hybrid DFT (HSE06) predicts that the (110) facet of cubic Zn4P6ON12 (I-43m, no. 217) (terminated by a half layer of P over 2 N, Zn and P2N3, from the bulk band edges) has a CBM depth below vacuum of 3.20 eV. hybrid DFT (HSE06) predicts that the (010) facet of triclinic V4OF11 (P1, no. 1) (terminated by 2 F over V2F2, from the bulk band edges) has a CBM depth below vacuum of 5.63 eV. DFT (r2SCAN) predicts that the (110) facet of wurtzite-stannite ZnCu2GeS4 (Pmn2_1, no. 31) (terminated by ZnS over CuS, from the bulk band edges) has a CBM depth below vacuum of 3.99 eV. r²SCAN+rVV10 gives the (001) facet of monoclinic Al2Ag2Te3Se (C2, no. 5) (terminated by Ag over Te, from the bulk band edges) a CBM depth below vacuum of 3.74 eV. DFT (r2SCAN) predicts that the (001) facet of monoclinic CoP2 (P2_1/c, no. 14) (terminated by P over P and Co, from the bulk band edges) has a CBM depth below vacuum of 4.82 eV. hybrid DFT (HSE06) predicts that the (101) facet of tetragonal In2BiTe4 (P4/nnc, no. 126) (terminated by a half layer of Te over a half layer of In, a half layer of Te and Te, from the bulk band edges) has a CBM depth below vacuum of 4.12 eV. hybrid DFT (HSE06) predicts that the (111) facet of cubic SnZr3O8 (P-43m, no. 215) (terminated by O over 3 O, from the bulk band edges) has a CBM depth below vacuum of 2.48 eV. hybrid DFT (HSE06) predicts that the (100) surface of CsAlBr4 (Pnma) (ending in Br over Cs, from the bulk band edges) has a CBM depth below vacuum of 1.56 eV. hybrid DFT (HSE06) gives the (-211) surface of Ge3Si13 (P1) (ending in GeSi7 over Ge2Si6, from the bulk band edges) a CBM depth below vacuum of 4.25 eV. hybrid DFT (HSE06) gives the (001) facet of tetragonal CuAg2AsS4 (I-4, no. 82) (terminated by Ag (out of AgCu) over 2 S, from the bulk band edges) a CBM depth below vacuum of 4.18 eV. DFT (r2SCAN) predicts that the (20-1) facet of monoclinic IrInBa2O6 (C2/m, no. 12) (terminated by In over Ba, from the bulk band edges) has a CBM depth below vacuum of 3.75 eV. r²SCAN+rVV10 gives the (01-1) facet of triclinic CuSeO4·5H2O (P-1, no. 2) (terminated by H (out of SeH) over OH (out of O2H), O (out of OH), H, H (out of OH), O (out of O2H), OH, Se (out of SeH) and H, from the bulk band edges) a CBM depth below vacuum of 4.48 eV. hybrid DFT (HSE06) gives the (001) facet of low-temperature 4H-MnSrO3 (terminated by SrO over O and Mn, from the bulk band edges) a CBM depth below vacuum of 1.80 eV. r²SCAN+rVV10 gives the (010) surface of Sr2MnSb2 (Pnma) (ending in Sr2MnSb2 over SrSb, from the bulk band edges) a CBM depth below vacuum of 3.13 eV. DFT (r2SCAN) gives the (01-12) surface of Ba3Sc4O9 (R-3) (ending in O over Ba, from the bulk band edges) a CBM depth below vacuum of 0.39 eV. hybrid DFT (HSE06) predicts that the (02-21) facet of rhombohedral Ti7Ca2O16 (R-3, no. 148) (terminated by O over 3 O and Ti, from the bulk band edges) has a CBM depth below vacuum of 3.49 eV. hybrid DFT (HSE06) gives the (101) surface of La2Mn2O3Se2 (I4/mmm) (ending in half a plane of MnO over La, from the bulk band edges) a CBM depth below vacuum of 1.22 eV. DFT (r2SCAN) gives the (101) surface of LaCuOTe (P4/nmm) (ending in La over CuO, from the bulk band edges) a CBM depth below vacuum of 1.32 eV. hybrid DFT (HSE06) predicts that the (01-12) facet of rhombohedral AuKF6 (R-3m, no. 166) (terminated by F over 2 F, from the bulk band edges) has a CBM depth below vacuum of 6.34 eV. DFT (r2SCAN) gives the (112) facet of tetragonal TiHf3O8 (I-42m, no. 121) (terminated by O over O and 2 O, from the bulk band edges) a CBM depth below vacuum of 3.69 eV. r²SCAN+rVV10 predicts that the (010) facet of orthorhombic In4As3P (Pmm2, no. 25) (terminated by InAs over InP, from the bulk band edges) has a CBM depth below vacuum of 4.80 eV. DFT (r2SCAN) predicts that the (121) surface of La2IrO5 (I4/m) (ending in O over O and LaIrO, from the bulk band edges) has a CBM depth below vacuum of 4.34 eV. hybrid DFT (HSE06) predicts that the (100) facet of orthorhombic AgTlTe (Pnma, no. 62) (terminated by Te over Ag, from the bulk band edges) has a CBM depth below vacuum of 4.15 eV. r²SCAN+rVV10 gives the (100) facet of orthorhombic CdN4H12B6O10 (Fdd2, no. 43) (terminated by O (out of CdN2O2) over B (out of NH3BO), O, B, a half layer of H, a half layer of O, a half layer of H, NH3O (out of NH3BO), HB, CdN2O (out of CdN2O2) and HB, from the bulk band edges) a CBM depth below vacuum of 2.56 eV.